Calculated properties

crystal	space group	system	method	result
Ta2As3P	C2/m	Pb substituting for As (8-fold site), 1 in 18	r2SCAN	ΔE$_{sub}$ 2.4 eV
Si8CGe7	Pm	Ga substituting for Si (site 4 of 8), 12.5% Ga	HSEsol	DOS near E$_F$ (about ±0.4 eV) 0.108 states/eV per atom
ZnBi$_2$O$_4$	C2/m	(010) face, film thickness 3.4 Å	r2SCAN+rVV10	surface energy σ 0.6 J/m^2
MAX-phase Ti$_2$AlN	-	substitutional Pb impurity at the Ti site, 25% Pb doping	r2SCAN	lattice parameter a 3.081 Å; unit-cell edge length c 15.30 Å; average nearest-neighbor distance at the 3-coordinate dopant site 3.081 Å; ΔV$_{atom}$/V$_{atom}$ 20.37 %